At the HSE06 hybrid DFT level, a Ru-on-Sb substitution in a sheet of AgSbGa₂S₅ (1 in 4) (remark: doubtful) shows a net spin moment of the cell of 0.000 μB and a largest spin moment on one atom of 0.000 μB. At the HSEsol level, a sheet of Hf3S2SeTe3 (R3) (2 layers) shows a calculated band gap of 0.36 eV. According to PET-MAD-S 1.6+D3(BJ) (machine-learned potential), a 2D sheet of RhSbS₃ (P2₁/m, no. 11) (2 layers) has a cleavage energy of 0.40 J/m2. According to HSE06 hybrid DFT, CoAlSi (F4̄3m, no. 216) has a density of states within about 0.4 eV of the Fermi level of 0.491 states/eV per atom. According to PET-MAD-S 1.6 (machine-learned potential), Pt₃Te₂ (R32, no. 155) has a shear modulus (Hill average) of 31.38 GPa, a Young's modulus (Hill average) of 86.39 GPa, an elastic constant C11 of 183.6 GPa, an elastic constant C12 of 104.4 GPa, an elastic constant C13 of 74.09 GPa and an elastic constant C33 of 179.3 GPa. According to r2SCAN+SOC, neutral Ga on the P site (site 1 of 6) in Ga₇P₆As (R3m, no. 160) (42-atom cell, from the pure elements) (remark: doubtful: it includes the strain energy of another functional's geometry) has a formation energy of 2.82 eV. At the HLE17 level, the (112̄0) facet of SrAuBi (P6̄m2, no. 187) (7.2 Å film) shows a density of states within about 0.2 eV of the Fermi level of 0.217 states/eV per atom. According to MS0, a Fe-on-Mo substitution in Cr3Si-type Mo₃Pt (1 in 24) (remark: doubtful: it includes the strain energy of another functional's geometry) has a substitution energy of 0.37 eV.